formula; symmetry; system; theory; remark; result
α-Al2O3; R-3c; vacancy of Al, charge -2, spin 1/2, about C1 symmetry, nucleus: Al with 6 O at 1.86 to 1.94 Å, 1.89 Å from the atom with the most spin; HSE06 hybrid DFT; -; "²⁷Al quadrupolar coupling constant -3.61 MHz; EFG asymmetry (Vxx − Vyy)/Vzz 0.62; net unpaired spin inside the atomic Voronoi polyhedron -0.005 electrons; integrated s spin density inside the atomic PAW sphere -0.002 electrons; PAW-sphere p spin population of the atom -0.004 electrons; atomic d spin population ρd (PAW sphere) -0.001 electrons"
gaseous YOCl; -; name: chlorooxoyttrium; ωB97X-D3(BJ); -; "harmonic vibrational frequency of mode 1 of 3 (ascending order) 127 cm-1; harmonic vibrational frequency of mode 2 of 3 (ascending order) 348 cm-1; harmonic vibrational frequency of mode 3 of 3 (ascending order) 882 cm-1"
amorphous Si3N4 with 4.3 NH2 and 4.3 NH per nm²; -; "MoCl5 adsorbed on a full inhibitor layer of octylphosphonic acid (bound by OctPO3H2 + NH2* → PC8H18O3* + NH3; 4.3 per nm²), 1.16 nm² cell, gas at 10 Pa"; transition-state theory on HSE06-D3(BJ)//r²SCAN+rVV10; "not checked against measurements; one patch of a glass that a learned potential made; the slab has a lower form; with estimated vibrations"; log10 of the equilibrium fractional coverage of the molecular (non-dissociated) precursor state at 400 °C, ignoring its reactions -9.1
hydrogen interstitial (H_i) in a-In-Ga-Zn-O with In:Ga:Zn = 1:3:2; -; mean over samples, Fermi level at the conduction band minimum, against ½H2; HSE06 hybrid DFT; "a learned potential made the glass; not checked against measurements"; "min. E_f over sites (charge state +1) -0.72 eV; formation energy of the charge -1 defect at its most stable site, with only hydrides counted in the -1 state 0.48 eV"
bare W(110); -; "reaction MoO2(acac)2 → C10H13MoO6* + H* (by C-H scission; MoO2(acac)2 = bis(acetylacetonato)dioxomolybdenum) at a full inhibitor layer of aniline (bound by aniline → C6H6N* + ½ H2; 2.0 per nm²), 1.48 nm² cell, gas at 10 Pa"; transition-state theory on r²SCAN+rVV10; "not checked against measurements; with estimated vibrations"; "Ea(from adsorbed state, 250 °C) in the Arrhenius rate law 1.72 eV; log10 of the pre-exponential factor for the reaction from the adsorbed state in s⁻¹ at 250 °C 13.1; log10 k_fwd (k_fwd in s⁻¹, adsorbed reactant) at 250 °C -3.4; log kb (base 10, backward reaction, s⁻¹) at 250 °C -1.3; log10 of the reactive uptake coefficient at 250 °C 0.0"
rock salt Al0.83Sc0.17N with O on 6.25% of the anion sites and compensating vacancies on 2.08% of the cation sites; -; stress-free, one quasi-random Al39Sc8N45O3 cell; r2SCAN meta-GGA; the same calculation in r2SCAN+rVV10 missed its lab check; energy relative to the wurtzite phase 229.5 meV per formula unit
wurtzite AlN; P63mc; Y on Al's site next to a vacancy of Al, net spin 1 μB at charge -2 and 0 μB at charge -3, in a metastable form at charge -3; HSE06 hybrid DFT; -; "transition level ε(3-/2-) measured from the VBM 2.90 eV; transition level ε(3-/2-) measured down from the CBM 2.70 eV"
CH2C(C)C(C)CHCHCC on Ru(0001); -; -; rev-vdW-DF2; -; "q_Bader(ads) -1.73 e; Δφ on adsorption at 1.02 nm² per adsorbate -0.71 eV; highest harmonic vibrational frequency of the adsorbate 3122 cm-1"
gas-phase reaction ZrEt4 + H2O → ZrEt3(OH) + C2H6; -; -; CCSD(T)//PBE0-D3(BJ); not checked against measurements; reaction enthalpy change, ΔH_rxn (298 K) -196.6 kJ mol⁻¹
monoclinic (P21/c) Hf0.5Zr0.5O2 with Ce on 12.5% of the cation sites; -; clamped to the polar phase's (001) plane at 0% biaxial strain, in its own lowest orientation, one quasi-random Hf14Zr14Ce4O64 cell; GGA-PBEsol; not checked against measurements; "mean static dielectric constant at fixed strain 21.2; ε⊥ at constant strain (long axis ∥ film normal, twofold axis in the film plane) 18.1; tr(ε∞)/3 5.45; minimum principal static dielectric constant (clamped, constant strain) 17.8; intermediate principal low-frequency dielectric constant at constant strain, ionic plus electronic 22.3; largest principal static dielectric constant at fixed strain 23.4"
AlCl3 adsorbed on bare Ir(111); -; coverage 0.98 per nm², intact; r²SCAN+rVV10; "this method missed its lab check; counts from the monomer, though the vapour can be largely dimers"; E_slab+ads − E_slab − E_ads,free -2.26 eV
zinc-blende InP; F-43m; O on P's site, net spin 0 μB at charge +1 and 1 μB at charge 0; HSE06 hybrid DFT; such barriers missed their lab check, and real ones can be far lower; "height of the crossing point above the initial-state minimum in the configuration coordinate diagram, electron capture at q = +1 0.02 eV; nonradiative electron capture barrier in the Marcus approximation, charge state +1 before capture 0.02 eV; nonradiative hole capture barrier in the Marcus approximation, charge state 0 before capture 2.14 eV"
a free-standing (100) film of 6 cation layers cut from antipolar orthorhombic (Pbca) HfO2; -; indexed on a 10.0 × 5.2 × 5.0 Å cell, with 1 × (O replaced by 2 Cl) on each face per 26 Å² cell; one-shot HSE06 on r²SCAN+rVV10 orbitals and geometries; "this method missed its lab check; the k-mesh can miss a band edge"; ionization energy (IE) from the bulk VBM to the mean vacuum level of the two faces 9.80 eV
rutile TiO2 supercell (16 formula units) containing 1 interstitial Li plus 1 Al substituting for Ti; -; lowest arrangement found, stress-free, space group Cm, the ideal rutile cell's axes a ≤ b, single domain at 0 K and fixed strain; r²SCAN+rVV10 with PBEsol's Born charges and ε∞; "this method missed its lab check; the rutile cell can't hold a distortion that may lower it; undoped rutile TiO2 comes out much too soft"; "static relative permittivity εr (lowest principal value) 77.2; second-largest eigenvalue of the total (electronic + ionic) dielectric tensor 88.6; maximum static dielectric eigenvalue ε_max 142"
amorphous In-Ga-Zn oxide (In:Ga:Zn = 4:2:3); -; "O atom (bonded to 3 In; 2.45 Å from the defect) at an O vacancy holding two H (charge 0; as two H on metals; the missing O was bonded to 2 In and 2 Ga; nearest metals Ga at 1.7 Å, Ga at 2.2 Å, In at 2.4 Å, In at 2.4 Å and Zn at 3.6 Å)"; HSE06 on r²SCAN geometries; "such values missed their lab check; a learned potential made the glass"; NQCC C_Q for ¹⁷O 6.16 MHz
the reaction C2H2* → CHC* + H* on Si-terminated tetragonal WSi2(112); -; -; harmonic transition-state theory on r²SCAN+rVV10//rev-vdW-DF2; the same calculation in rev-vdW-DF2 missed its lab check on barriers; "log₁₀ of the forward rate constant kf (s⁻¹) at 200 °C 4.4; log₁₀ of the forward rate constant kf (s⁻¹) at 300 °C 5.9; log₁₀ of the forward rate constant kf (s⁻¹) at 400 °C 7.1; log10 of the reverse rate coefficient in s⁻¹ per surface site at 300 °C, for unit coverages of the reacting species 1.7; reactive sticking coefficient at 300 °C (log10) 0.0"
excess fluorine atom in a-Mo2C; -; mean over cells, most stable site half filled in equilibrium with ideal F2 gas; PBEsol on rescaled r²SCAN geometries; "not checked against measurements; a most stable site has a host atom moved to another place, and a lower one may have been missed; a site's energy may be too low, if the glass itself settled; a learned potential made the glass"; "lg(p_gas/bar) at 25 °C -44.4; lg(p_gas/bar) at 100 °C -33.8; lg(p_gas/bar) at 400 °C -15.0"
Y in place of Zr paired with a vacancy of O at the 180° domain wall on (010) in polar orthorhombic (Pca21) ZrO2; -; with the tetragonal pattern reversed and the polar layers in register, which is locally Pbca, charge +1, defect at (0, 0, 0) and (-0.25, -0.25, 0.25) of the non-polar parent's cell, 3-fold O site, one defect per 54 Å² of wall; LDA on r²SCAN+rVV10 geometries; "not checked against measurements; uncorrected for its images' field, which can attract the wall; the defect changes its form as the wall passes"; absolute energy difference between the two domains 0.000 eV
fluorine adatom on a clean niobium (110) surface; -; coverage 0.81 per nm²; vdW-DF2; the same calculation in r2SCAN+rVV10 missed its lab check; "E_slab+ads − E_slab − E_ads,free -5.68 eV; ΔE_ads relative to ½ F2(g) -4.76 eV"
the reaction Ti(NH)I2* → TiNI2* + H* on N/Ti-terminated TiN(100); -; -; rev-vdW-DF2; -; "TS N···H distance (bond cleavage) 1.36 Å; abs(ν_imag) at the TS, rigid slab 1416 cm-1; transition-state net Bader charge of the adsorbate -0.38 e; zero-point energy contribution to the forward activation barrier -0.11 eV"
gaseous Zr(MeCp); -; name: (methylcyclopentadienyl)zirconium; B2GP-PLYP-D3(BJ)//ωB97X-D3(BJ); "not checked against measurements; a ground state's spin is unsure; an electronic state is unsure"; "VIE 5.10 eV; AIE 5.10 eV; EA_vert 0.75 eV; EA_ad 0.79 eV"
amorphous ternary oxide containing indium and gallium in a mole ratio of 1 to 5; -; "Ga atom (neighbours O at 1.84, 1.89, 1.91 and 1.93 Å; nearest metal Ga at 3.13 Å; 4.45 Å from the defect) at an O vacancy (charge +1; the missing O was bonded to 2 In and 2 Ga; nearest metals Ga at 2.1 Å, In at 2.2 Å, In at 2.2 Å, Ga at 2.6 Å and Ga at 3.1 Å)"; r2SCAN meta-GGA; "a learned potential made the glass; this form is never the stable one in HSE06"; "local s spin magnetization inside the PAW sphere 0.007 electrons; atomic p spin population (PAW sphere) 0.005 electrons; spin-up minus spin-down d occupation in the atom's PAW sphere 0.001 electrons"
gaseous FeI2; -; -; PBE0-D3(BJ); -; "Fe-I bond distance, center to ligand 2.472 Å; central Fe atomic charge from intrinsic atomic orbitals 1.09 e; QTAIM charge on the central Fe 1.03 e"
Si3N4 on the polar faces of GaN; -; "Ga atom (bonded to 4 N at 1.94 to 1.95 Å; 5.9 Å into the GaN from the interface at the Ga face (0001) of GaN) in a stack"; r²SCAN ΔSCF on HSE06 geometries; "atoms' shifts narrowly missed their lab check; one small model of the interface"; Ga 2p XPS peak shift toward higher binding energy from the average position inside the GaN -0.01 eV